Simulation summary

Compound & Symmetry & Theory & Remark & top zone-centre optical mode [cm^-1] \\
\hline
orthorhombic Cu2HgSe4Si & Pmn21 & r²SCAN & without LO-TO splitting & 410 \\